Computed values

DFT (r2SCAN) run on NiRhGe2 [Pmn21] finished: volume per atom = 14.3 Å³ per atom
DFT (r2SCAN) run on Ba5Sn2 [Ibam] finished: volume per atom = 44.4 Å³ per atom
r2SCAN+U run on rhombohedral Na1 O12 Pu3 Rb2 [R-3m] finished: volume per atom = 17.6 Å³ per atom
DFT (r2SCAN) run on cubic Ag2 Pd1 Sc1 [F-43m] finished: volume per atom = 17.5 Å³ per atom
DFT (r2SCAN) run on cubic Ir1 Pt1 Sr2 Zn6 [Fm-3m] finished: volume per atom = 22.3 Å³ per atom
DFT (r2SCAN) run on triclinic Al2 Mg1 O16 Si6 [P1] finished: volume per atom = 14.8 Å³ per atom
DFT (r2SCAN) run on tetragonal Ag1 Mg4 [I4/mmm] finished: volume per atom = 20.6 Å³ per atom
DFT (r2SCAN) run on trigonal F8 K6 Na1 [P-31m] finished: volume per atom = 18.1 Å³ per atom
DFT (r2SCAN) run on monoclinic O8 Ta2 U1 [C2/m] finished: volume per atom = 12.2 Å³ per atom
r2SCAN+rVV10 run on La6Sn2SbTe3 [C2/m] finished: volume per atom = 34.8 Å³ per atom
DFT (r2SCAN) run on orthorhombic Ag3 Au4 [Immm] finished: volume per atom = 17.4 Å³ per atom
r2SCAN+U run on tetragonal Al1 Fe1 Mg30 O32 [P4/mmm] finished: volume per atom = 9.3 Å³ per atom